DFT results

harmonic transition-state theory on RPBE//rev-vdW-DF2 run on the reaction SiClN(CH3)2* → N(CH3)2* + SiCl* on Si-terminated C54-TiSi2(111) (remark: a lower minimum than the products' lies just after the saddle) finished: log10 of the reverse rate constant in s⁻¹ at 300 °C, per site at unit coverages = 10.3
ωB97M-V/SMD//B3LYP-D4 run on H₂PO₄⁻-assisted Si–O hydrolysis step in the aqueous etching of SiO₂ (modeled by the Si(OH)₂F-OSi(OH)₃ cluster), associative alternative to the lowest reaction path identified, at 1 M etchant with 3 more explicit waters (remark: this method missed its lab check) finished: largest free energy barrier at 25 °C measured from the reactants or any preceding minimum = 62.4 kJ mol⁻¹